Q: What does transition-state theory on rev-vdW-DF2//r²SCAN+rVV10 give for the reaction O-H* + SiMe(OMe)3 → O-SiMe(OMe)2* + MeOH (first ligand exchange) on amorphous SiO$_{2}$ with a surface OH density of 4.1 nm⁻² (calculated in a cell of 1.45 square nanometers) (remark: r2SCAN+rVV10 missed its lab check on barriers; one patch of a glass that a learned potential made)?
A: The base-10 logarithm of the forward reaction rate constant (s⁻¹) from the adsorbed complex at 100 °C is -3.3, the base-10 logarithm of the forward reaction rate constant (s⁻¹) from the adsorbed complex at 200 °C is -0.1, the base-10 logarithm of the forward reaction rate constant (s⁻¹) from the adsorbed complex at 300 °C is 2.0 and the base-10 logarithm of the forward reaction rate constant (s⁻¹) from the adsorbed complex at 400 °C is 3.5.

Task: estimate the transition-state theory on HSE06-D3(BJ)//r²SCAN+rVV10 result for the etch step (*Si)GeH(OH)2 + HF(g) + H2O(g) → *SiH + GeHF(OH)2(g) + H2O(g) (HF breaking the last Ge-Si back bond, with H2O as the proton's relay) on H-terminated Si(111) (one H per surface Si atom) (computational cell spanning 1.15 nm² in the surface plane) (remark: r2SCAN+rVV10 missed its lab check on barriers).
Answer: log10 k (k in s⁻¹, reaction from the adsorbed state, 25 °C) -21.3, log10 k (k in s⁻¹, reaction from the adsorbed state, 250 °C) -6.6 and log10 k (k in s⁻¹, reaction from the adsorbed state, 600 °C) 1.2

Task: estimate the transition-state theory on HSE06-D3(BJ)//r²SCAN+rVV10 with a CCSD(T) cluster correction result for the reaction Si2H6(g) → SiH3* + SiH3* (dissociative adsorption) at the two atoms of one dimer (bare Si and bare Si) on Si(001)-2×1 with H background coverage around the reaction site and one Ge surface atom at the nearest like site not bonded to that site (cell cross-section 2.36 nm² parallel to the surface) (remark: r2SCAN+rVV10 missed its lab check on barriers).
Answer: log10 of the surface reaction rate constant in s⁻¹, starting from the adsorbed state, at 800 °C 9.7 and log10 of the surface reaction rate constant in s⁻¹, starting from the adsorbed state, at 1000 °C 10.1